Calculated properties

Crystal, Symmetry, System, Functional, Remark, Result
p-OSG (SiCOH) with 2 CH3 per 3 Si (cell composition Si27C18O45H54), -, "reaction Si-O + HCl → Si-Cl + H-O of one molecule with one Si-O bond, transition structure for one 1.62 Å bond taken as typical, between an attacked Si with 3 O and 1 C nearest neighbours and a leaving O with 2 Si at 141° to the bond", r2SCAN+rVV10, the glass is a bond-switching model, distance of the departing oxygen atom from the attacked silicon atom 1.89 Å; Si–Cl_mol distance at the attacked Si 2.40 Å; r(Cl_mol···H_transferred) 1.92 Å; O···H distance (leaving atom to transferred atom) 1.00 Å
Rh, Fm-3m, "free-standing (110) nanofilm (thickness 0.67 nm), thickness: 5 atomic layers, adsorbate: Cl (ordered, top side only), coverage: 9.8 atoms/nm²", r2SCAN, "magnetic here, unlike the bulk, perhaps spuriously; functionals differ widely on its moments", "largest atomic moment, m_max 0.98 μB; minimum local magnetic moment (negative if antiparallel to the largest) 0.00 μB; net total of the atom-resolved magnetic moments (6-atom cell) 2.24 μB"